DFT results

HSE06 + spin-orbit coupling gives GaN/InAlN (37.5% In) (substrate: In0.375Al0.625N(0001)) a theoretical first layer's gap of 2.85 eV and a theoretical second layer's gap of 2.85 eV.
HSE06 + spin-orbit coupling gives AlGaSb (56.25% Al)/InPSb (50% Sb) (substrate: InP0.5Sb0.5(001)) a theoretical first layer's gap of 1.16 eV.